Simulation summary

Sc(Sr) in cubic ordered Sr0.25Ca0.75O (space group #221) (substitution level 1/4) was studied in DD-RSH-CAM (remark: doubtful), where its total magnetic moment per cell equals 0.000 μ_B and its highest spin magnetic moment among all atomic sites equals 0.000 μ_B.
The (110) facet of monoclinic LiMnF4 (space group #14) (8.5 Å thick layer) was studied in HISS, where its ionization potential equals 9.9 eV.
Neutral V(Ni) (13-fold site) in orthorhombic Ni5Si2 (space group #66) (Si-rich limit, 28-atom supercell) was studied in MACE-MPA-0 (machine-learned potential), where its E_f equals 0.6 eV.
Within HSE, the (110) surface of Sc5Co4Ga (space group P4/mmm) (8.8 Å film) is found to have a calculated Eg of 0.0 eV.
Within r²SCAN+D3(BJ), the (001) facet of orthorhombic Ca3VN3 (space group #63) (10.0 Å thick layer) is found to have an ionization potential of 3.0 eV.
Within BEEF-vdW, the (101) facet of tetragonal Rh3BSn (space group #127) (10.2 Å thick layer) is found to have a work function of 4.6 eV.
monoclinic MgLaCu2Si2 (space group #12) was studied in r²SCAN+rVV10+SOC, where its DOS near EF (about ±0.4 eV) equals 0.340 states/eV per atom.
Within r²SCAN+rVV10, the (100) facet of orthorhombic RuB2 (7.1 Å thick layer) (remark: doubtful: it includes the strain energy of another functional's geometry) is found to have a surface energy per unit area of 3.0 J m-2.